Calculated properties

Within LAK on r²SCAN geometries, an O atom (bonded to 1 In and 2 Ga at 1.85 to 2.20 Å) in amorphous In-Ga-Zn-O (In:Ga:Zn = 3:2:1) (defect-free, quenched sample 2) (remark: such values missed their lab check; a learned potential made the glass) is found to have a quadrupole coupling C_Q of ¹⁷O of 5.61 MHz.